Mg4I3Br5 (Cm, no. 8) was studied in r²SCAN+rVV10 (remark: doubtful: it includes the strain energy of another functional's geometry), where its energy of mixing ΔE_mix (reference states: MgBr2 and MgI2, both in space group P-3m1) equals 14.15 meV/atom.